| Crystal | Symmetry | System | Method | Remark | Result |
|---|---|---|---|---|---|
| β-silicon nitride | P63/m | Mg substitutional on Si, spin-polarized, total moment 1 μB at charge state -1 and 0 μB at charge state -2 | HISS | this method missed its lab check | (−/2−) defect level above the top of the valence band 1.89 eV; (−/2−) defect level below the bottom of the conduction band 4.73 eV |
| monoclinic hafnium dioxide | - | Zr substitutional on Hf, energetically preferred configuration in each charge state | r2SCAN | one charge would lose its carrier to a band; not checked against measurements | (0/−) defect level above the top of the valence band 4.71 eV; pressure derivative of the (0/-1) level position above the valence-band maximum 19 meV/GPa; pressure dependence of the (0/-1) level depth below EC, d(EC − ET)/dP -14 meV/GPa |
| 4H-SiC | P63mc | Ni on Si's site, on the 2b site with 4 C neighbours at a mean 1.89 Å | HSE06 | less sure for a partly filled d or f shell; the host's gap may be too narrow; this method missed its lab check | (+/0) defect level above the top of the valence band 0.41 eV; (+/0) defect level below the bottom of the conduction band 2.73 eV; (0/−) defect level above the top of the valence band 0.85 eV; (0/−) defect level below the bottom of the conduction band 2.29 eV; (−/2−) defect level above the top of the valence band 2.28 eV; (−/2−) defect level below the bottom of the conduction band 0.86 eV |